Calculated properties

When MgY2O4 (Fd-3m) is calculated with DFT-PBEsol, the energy of formation is -3.23 eV/atom.

When MgAgAs-type ScAuSn (-2% [001] uniaxial strain) is calculated with PET-OMat-S (machine-learned potential), the energy relative to the unstrained cell is 2.140 meV/atom and the uniaxial stress, positive in tension is -1.517 GPa.

We ran BEEF-vdW on Ca2Pt2Cd (Immm) and found that its energy of formation is -0.82 eV/atom.

We ran HISS on CrFeF6 (R-3) (remark: not the ground state; doubtful) and found that its mean electron mass is 3.61 m_e.

We ran DFT-HSE06 on CsRb2Br3F6 (C2/m) and found that its mean electron mass is 0.95 m_e.

When BaVN2 (P4/nmm) is calculated with DFT-HSE06, the lowest optical phonon at the zone centre (negative if imaginary) is -242.2 cm⁻¹.

We ran AM05 on NbMo3CN3 (P3m1) (remark: doubtful: it includes the strain energy of another functional's geometry) and found that its energy of formation is -0.63 eV/atom.

We ran RPA@r²SCAN on ScAgCuSn (F-43m) and found that its energy of formation is -0.30 eV/atom.

We ran DFT-r2SCAN on RhIn (P213) and found that its density is 10.60 g/cm³, its mean distance to the nearest neighbour is 2.714 Å, its lattice constant a is 5.147 Å and its mean distance from the In site to its 13 nearest neighbours is 2.956 Å.

When RuRhAu2 (I-4m2) is calculated with HSE12s, the volume is 15.2 Å³/atom.

When SnGeSi2O8 (P2/m) is calculated with DFT-r2SCAN, the mean electron mass is 0.33 m_e.

When MgAl2GeN4 (I-42m) is calculated with M11-L, the computed band gap is 4.02 eV.

We ran DFT-PBEsol on WRu3 (P4/mmm) (remark: without LO-TO splitting) and found that its top optical phonon is 213 cm-1.

We ran DFT-PBEsol on Zn3CdBi2P2N8 (P1) and found that its mean electron mass is 0.53 m_e.

When GaB2 (P6/mmm) (in the unit cell of AlB2) is calculated with DFT (LDA), the lowest optical phonon at the zone centre (negative if imaginary) is 178.4 cm⁻¹.

We ran DFT-HSE06 on SrCaO2 (P4/mmm) and found that its computed smallest direct gap is 4.937 eV.